Simulation summary

PW91 gives a neutral Al vacancy in BaLaAl2Si2 (space group P6/mmm) (36-atom cell) a near-Fermi-level density of states (DOS, window half-width ≈ 0.4 eV) of 0.618 states/eV per atom. GGA-PBEsol gives ZrVCo<sub>2</sub>Si<sub>2</sub> (space group Pmn2<sub>1</sub>, orthorhombic) a near-Fermi-level density of states (DOS, window half-width ≈ 0.4 eV) of 0.817 states/eV per atom. PBE+D3(BJ) gives a sheet of SnGeS<sub>2</sub>Te<sub>2</sub> a near-Fermi-level density of states (DOS, window half-width ≈ 0.4 eV) of 0.310 states/eV per atom. GGA-PBEsol predicts that the neutral nitrogen interstitial in Cr3Si-type Zr<sub>3</sub>Hg (cell size N<sub>atoms</sub> = 32) has a near-Fermi-level density of states (DOS, window half-width ≈ 0.4 eV) of 0.807 states/eV per atom. r2SCAN+rVV10 gives AuBe5-type ZrNi<sub>5</sub> (remark: doubtful) a near-Fermi-level density of states (DOS, window half-width ≈ 0.4 eV) of 0.877 states/eV per atom and a spin polarisation of the electronic states near the Fermi level of -47.85 %. GGA-PBEsol gives an indium atom occupying a mercury lattice site in SrHg (space group Pm-3m, cubic) (1 in every 16 substituted) a near-Fermi-level density of states (DOS, window half-width ≈ 0.4 eV) of 0.668 states/eV per atom. TPSS predicts that Re<sub>2</sub>RuB<sub>2</sub> (space group P4/mbm, tetragonal) has a near-Fermi-level density of states (DOS, window half-width ≈ 0.4 eV) of 0.568 states/eV per atom. r²SCAN gives a tin atom occupying a tantalum lattice site (site 1 of 3) in Ta<sub>3</sub>NbC<sub>3</sub> (space group R3m, rhombohedral) (dopant: Sn, 16.7%) (remark: doubtful: the average over energy may be far from the value at the Fermi level itself, and can even change the other way) a near-Fermi-level density of states (DOS, window half-width ≈ 0.4 eV) of 0.338 states/eV per atom. optB88-vdW gives a neutral S vacancy (site 1 of 3) in Zr2S3Te (space group P3m1) (24-atom cell) a near-Fermi-level density of states (DOS, window half-width ≈ 0.4 eV) of 0.384 states/eV per atom. DFT-LDA gives a neutral zirconium monovacancy in ordered Zr<sub>0.75</sub>Ti<sub>0.25</sub>C (space group Pm-3m, cubic) (cell size N<sub>atoms</sub> = 32) a near-Fermi-level density of states (DOS, window half-width ≈ 0.4 eV) of 0.265 states/eV per atom. GGA-PBE gives Ti<sub>5</sub>Ge<sub>3</sub> (space group P6<sub>3</sub>/mcm, hexagonal) a near-Fermi-level density of states (DOS, window half-width ≈ 0.4 eV) of 0.707 states/eV per atom. DFT-LDA predicts that the neutral carbon self-interstitial in Hf<sub>4</sub>TiCN<sub>4</sub> (space group Cm, monoclinic) (cell size N<sub>atoms</sub> = 30) has a near-Fermi-level density of states (DOS, window half-width ≈ 0.4 eV) of 0.284 states/eV per atom. GGA-PBEsol gives a germanium atom occupying an aluminum lattice site (next to 8 Al and 4 Cu) in Cu<sub>2</sub>Al<sub>3</sub> (space group I4/mmm, tetragonal) (1 in every 15 substituted) a near-Fermi-level density of states (DOS, window half-width ≈ 0.4 eV) of 0.324 states/eV per atom. AM05 predicts that La<sub>2</sub>YSe<sub>3</sub> (space group Immm, orthorhombic) has a near-Fermi-level density of states (DOS, window half-width ≈ 0.4 eV) of 0.533 states/eV per atom. optB88-vdW predicts that ordered HfSe<sub>1.5</sub>Te<sub>0.5</sub> (space group P3m1, trigonal) has a near-Fermi-level density of states (DOS, window half-width ≈ 0.4 eV) of 0.393 states/eV per atom. SCAN predicts that a bismuth atom occupying a tellurium lattice site (site 2 of 5) in Ge<sub>2</sub>InSbTe<sub>5</sub> (space group P3m1, trigonal) (dopant: Bi, 20%) has a near-Fermi-level density of states (DOS, window half-width ≈ 0.4 eV) of 0.370 states/eV per atom. GGA-PBE gives a zinc atom occupying a silicon lattice site (site 2 of 2) in PdNiSi<sub>2</sub> (space group Pmn2<sub>1</sub>, orthorhombic) (1 in every 16 substituted) a near-Fermi-level density of states (DOS, window half-width ≈ 0.4 eV) of 0.284 states/eV per atom. r²SCAN predicts that SnGe (space group P63mc) has a near-Fermi-level density of states (DOS, window half-width ≈ 0.4 eV) of 0.045 states/eV per atom. r²SCAN predicts that Zr<sub>3</sub>C (space group P6<sub>3</sub>22, hexagonal) has a near-Fermi-level density of states (DOS, window half-width ≈ 0.4 eV) of 0.872 states/eV per atom. vdW-DF-cx predicts that a neutral sulfur monovacancy (site 1 of 5) in Cu<sub>6</sub>SeS<sub>5</sub> (space group P3m1, trigonal) (cell size N<sub>atoms</sub> = 36) has a near-Fermi-level density of states (DOS, window half-width ≈ 0.4 eV) of 0.402 states/eV per atom. PW91 gives a zinc atom occupying a gallium lattice site in CuGaSe<sub>2</sub> (copper gallium diselenide) (space group P3m1, trigonal) (1 in every 9 substituted) a near-Fermi-level density of states (DOS, window half-width ≈ 0.4 eV) of 0.151 states/eV per atom. revTPSS predicts that In<sub>2</sub>NbVO<sub>6</sub> (space group R-3, rhombohedral) has a near-Fermi-level density of states (DOS, window half-width ≈ 0.4 eV) of 0.437 states/eV per atom, a spin polarisation of the electronic states near the Fermi level of 26.86 % and a maximum local spin moment of 1.582 μ_B. DFT-LDA predicts that Na3N (space group P6/mmm) has a near-Fermi-level density of states (DOS, window half-width ≈ 0.4 eV) of 0.134 states/eV per atom. TPSS predicts that a gallium atom occupying a nickel lattice site (next to 6 Cu and 6 Ni) in CoNi<sub>2</sub>Cu<sub>3</sub> (space group P3m1, trigonal) (dopant: Ga, 25%) has a near-Fermi-level density of states (DOS, window half-width ≈ 0.4 eV) of 0.766 states/eV per atom, a spin polarisation of the electronic states near the Fermi level of -48.64 %, a total spin magnetic moment of the cell of 4.647 μ_B and a maximum local spin moment of 1.667 μ_B. GGA-PBE predicts that a neutral V-on-Zn antisite (next to 4 Ti and 8 Zn) in TiVZn6 (space group P4/mmm) (32-atom cell) has a near-Fermi-level density of states (DOS, window half-width ≈ 0.4 eV) of 0.623 states/eV per atom, a spin polarisation of the electronic states near the Fermi level of -12.96 %, a total spin magnetic moment of the cell of 3.132 μ_B and a maximum local spin moment of 1.023 μ_B. GGA-PBE gives a gallium atom occupying an aluminum lattice site (next to 8 Al, 1 Nb and 3 Ti) in TiNbAl<sub>6</sub> (space group C2/m, monoclinic) (1 in every 18 substituted) a near-Fermi-level density of states (DOS, window half-width ≈ 0.4 eV) of 0.314 states/eV per atom. GGA-PBEsol predicts that a ruthenium atom occupying an iron lattice site in filled skutterudite LaFe<sub>4</sub>P<sub>12</sub> (dopant: Ru, 12.5%) has a near-Fermi-level density of states (DOS, window half-width ≈ 0.4 eV) of 0.272 states/eV per atom. GGA-PBEsol gives Sc<sub>4</sub>PdPtCd<sub>2</sub>Zn<sub>4</sub> (space group Cm, monoclinic) (remark: doubtful: the average over energy may be far from the value at the Fermi level itself, and can even change the other way) a near-Fermi-level density of states (DOS, window half-width ≈ 0.4 eV) of 0.775 states/eV per atom. r²SCAN predicts that a neutral silicon monovacancy in γ-pentatantalum trisilicide (cell size N<sub>atoms</sub> = 32) has a near-Fermi-level density of states (DOS, window half-width ≈ 0.4 eV) of 0.564 states/eV per atom. DFT-LDA predicts that A15 trichromium silicide has a near-Fermi-level density of states (DOS, window half-width ≈ 0.4 eV) of 0.691 states/eV per atom. r2SCAN+SOC gives Ti substituting for Hf in HfSn2 (space group P6222) (11.1% Ti) a near-Fermi-level density of states (DOS, window half-width ≈ 0.4 eV) of 0.398 states/eV per atom. DFT-LDA gives a gallium atom occupying a silicon lattice site (next to 3 Co, 1 Ni and 6 Si) in TiCoNiSi<sub>6</sub> (space group P3m1, trigonal) (dopant: Ga, 16.7%) a near-Fermi-level density of states (DOS, window half-width ≈ 0.4 eV) of 0.348 states/eV per atom.